Calculated properties

r2SCAN gives LuRu2Sb in Fm-3m an atomic volume of 16.9 A^3/atom. a thermal average over PBEsol's bands (fitted to HSE06's) gives KNbS2 in P63/mmc (carriers: electrons) a conduction-band conductivity mass m*σ based on HSE06 band energies of 0.511 m0. HSE06 predicts that trigonal CaBePH in P3m1, trigonal has a calculated min. direct gap of 3.05 eV, a mass per unit volume of 2.50 g cm⁻³ and a formation energy ΔEcp relative to the most competing phases of -92 meV atom⁻¹. r2SCAN predicts that tetragonal Li2ZnSnTe4 in I-4, tetragonal has an atomic volume of 31.6 A^3/atom.